Simulation summary

Formula, Symmetry, Theory, Magnetic moment [μB per atom]
EuCu2Sb2, P4/nmm, DFT (r2SCAN), 0.0
CuAu2F12, C2/c, DFT (r2SCAN), 0.1
FrLiMnSe2, I-4m2, r²SCAN+rVV10, 0.0
MgMn3C, P4mm, DFT (r2SCAN), 0.0
Ni2GaSe3, Cc, DFT (r2SCAN), 0.0
Mn(C3H6O)2(SCN)2, P-1, r²SCAN+rVV10, 0.0
Ag5Cu3F12, P-62m, r²SCAN+U, 0.2
Sc4ZnGeC2, P-6m2, DFT (r2SCAN), 0.1
Ba2CaCuFe2F14, C2/c, r²SCAN+U, 0.5
Sr2Cu(HSeO3)2(SeO3)2, P-1, DFT (r2SCAN), 0.0
HgMn3Cl8, R-3m, r²SCAN+U+rVV10, 0.0
Rb2CuPu3O12, P-1, r²SCAN+U, 0.2
CaAm2(BO3)2, C2/m, DFT (r2SCAN), 1.3
Sc4CoAl, F-43m, DFT (r2SCAN), 0.1
Rb2Li2PuO4, C2/m, r²SCAN+U, 0.0
Ce6Mg23As, Fm-3m, DFT (r2SCAN), 0.3
Sr11In3Al4, Fm-3m, DFT (r2SCAN), 0.0
Tl2CdPuSe4, P2/m, r²SCAN+rVV10, 0.0
SrAlPuO6, P-31c, DFT (r2SCAN), 0.1
Ba3SrY8Cu4O20, Pm, r²SCAN+U, 0.0
BiCuNpO6, Cc, r²SCAN+U, 0.0
Pt3GaO8, R-3m, r²SCAN+rVV10, 0.1
Sc2Ni, Fd-3m, DFT (r2SCAN), 0.0
RbBa2Mn2F11, I4/mmm, r²SCAN+U, 0.0